Computed values

## α-alumina [R$\bar{3}$c], complex of calcium incorporated on the aluminum sublattice and yttrium incorporated on the aluminum sublattice, charge 0, spin 1/2, about C1 symmetry, nucleus: Al with 6 O at 1.85 to 1.98 Å, 1.87 Å from the atom with the most spin
HSE06 results
remark: the isotropic part lacks core polarization
smallest-magnitude principal value of the ²⁷Al hyperfine tensor: -14.4 MHz
intermediate-magnitude principal value of the ²⁷Al hyperfine tensor: -16.5 MHz
largest-magnitude principal value of the ²⁷Al hyperfine tensor: -17.2 MHz

## AlN (aluminum nitride), manganese incorporated on the aluminum sublattice, charge +1, spin 3/2, about Cs symmetry, nucleus: Al with 4 N at 1.87 to 1.95 Å, 3.08 Å from the atom with the most spin
HSE06 results
remark: the isotropic part lacks core polarization
smallest-magnitude principal value of the ²⁷Al hyperfine tensor: 4.38 MHz
intermediate-magnitude principal value of the ²⁷Al hyperfine tensor: 4.40 MHz
largest-magnitude principal value of the ²⁷Al hyperfine tensor: 6.93 MHz